Calculated properties

With r²SCAN, we obtain for a (103)-oriented surface of ZrCo₂Si₂ (zirconium cobalt silicide) (space group I4/mmm) (non-spin-polarized) a work function of 4.50 eV. With r²SCAN, we obtain for a (010)-oriented surface of VMn₈Si₂B₉ (space group Cmcm) a work function of 4.21 eV. With r²SCAN, we obtain for the (10-11) surface of W2Mo2C3 (space group P63/mmc) a work function of 4.90 eV. Calculations on a (101̄4)-oriented surface of intermetallic BaCu₂Ga (space group R3̄m) with GGA-PBEsol yield a work function of 2.82 eV. With r²SCAN, we obtain for a (310)-oriented surface of Nb₅S₄ (niobium sulfide) (space group I4/m) a work function of 3.75 eV. Calculations on a (100)-oriented surface of LiZnTi₄O₈ (lithium zinc titanium oxide) (space group F4̄3m) with r²SCAN yield a work function of 2.53 eV. With r²SCAN, we obtain for the (001) surface of Ta2N3 (space group Cmcm) a work function of 3.66 eV. Calculations on a (101)-oriented surface of intermetallic Na₁₄Li (space group I4/m) with r²SCAN yield a work function of 2.67 eV. Calculations on a (0001)-oriented surface of LuTe₂ (lutetium telluride) (space group P3̄m1) with rev-vdW-DF2 yield a work function of 5.90 eV. Calculations on a (001)-oriented surface of Nb₃S₅ (niobium sulfide) (space group P4₂/n) with r²SCAN yield a work function of 4.87 eV. With r²SCAN, we obtain for a (021)-oriented surface of intermetallic ScNiAl₂ (space group Cmcm) (non-spin-polarized) a work function of 3.90 eV. Calculations on the (111) surface of γ''-NbNi3 (space group I4/mmm) (no spin) with r²SCAN yield a work function of 4.40 eV. Calculations on a (0001)-oriented surface of intermetallic Rh₅Pd₃Sn₂ (space group R3̄m) with r²SCAN yield a work function of 4.74 eV. With GGA-PBEsol, we obtain for a (311)-oriented surface of intermetallic Co₂BeAl (space group Fm3̄m) (non-spin-polarized) a work function of 4.38 eV. Calculations on a (001)-oriented surface of ThNiBN (space group P4/nmm) with r²SCAN+rVV10 yield a work function of 2.48 eV. With r²SCAN, we obtain for the (0001) surface of Pd3Cu (space group P-3m1) a work function of 5.18 eV.